Calculated properties

Si-I, Sn(Si)–Fe(i), charge +1, spin 3/2, about C2v symmetry, nucleus: Si with 4 Si at 2.34 to 2.41 Å and 1 Fe at 2.77 Å, 2.77 Å from the atom with the most spin, mean of 4 alike by r2SCAN on HSE06 geometries -> net spin on the atom (in its Voronoi cell) -0.009 electrons